Computed values

According to r2SCAN+U, NbV3O4(PO4)4 in P4 has a mean atomic volume of 11.5 Å³ per atom.
According to r2SCAN, AlAsO₄ in P1̄ has a crystal density of 5.20 g/cm^3, a signed distance to the hull of all other phases (positive above) of 35 meV atom⁻¹ and a cohesive energy per atom of 5.11 eV per atom. As measured, AlAsO4 (alarsite, P3121) has a density of 3.32 g/cm³.
According to a learned potential, harmonic, on a structure that the potential relaxed and DFT didn't, NF₃ in P6₃mc has a lowest zone-center optical phonon frequency (MLIP, imaginary shown as negative) of 8 cm^-1, a highest Γ-point phonon frequency without LO-TO splitting (machine-learning potential) of 1054 cm^-1, a lowest cell-doubling zone-boundary phonon frequency (MLIP, imaginary modes shown as negative) of 20 cm^-1, a most negative phonon frequency (MLIP, 0 if no imaginary modes) of 0 cm^-1, a maximum phonon frequency (machine-learning potential) of 1054 cm^-1 and an average vibrational frequency calculated with a machine-learned force field of 405 cm^-1.
At the r2SCAN, from the Fermi surface level, Ba₃BiN₆ in Pm3̄ shows an average plasma frequency of 0.89 eV.
According to r2SCAN, SrLa₂Bi₂O₂ in I4/mmm has a crystal density of 7.11 g/cm^3, a signed distance to the hull of all other phases (positive above) of 33 meV atom⁻¹, a cohesive energy per atom of 5.19 eV per atom and a density of states at the Fermi level of 0.20 per eV per atom.
At the r2SCAN+rVV10 level, the (110) HgBeTe₂ surface in Pna2₁ shows a surface energy of 0.34 J/m2.
According to r2SCAN, the (210) Ba₂HgTaO₆ surface in Fm3̄m has a workfunction of 5.58 eV.
At the r2SCAN+rVV10 level, IrTeSe in Pnma shows an enthalpy of formation of -0.36 eV per atom.